Computed values

compound & space group & case & functional & remark & energy relative to the Cm order with 42% unlike pairs [meV/atom] \\
\hline
Nb3AsP2 & Cm & Cm site ordering, fraction of unlike pairs = 50% & PBE & - & -1.273 \\
ordered Al0.25Ga0.75As & Cc & - & GFN1-xTB (tight binding) & - & -0.232 \\
ordered In0.75Al0.25Sb & Cm & Cm site ordering, fraction of unlike pairs = 38% & PBEsol & - & 0.087 \\
Ga3AlSb4 & Cc & - & SCAN & doubtful: it includes the strain energy of another functional's geometry & 0.013 \\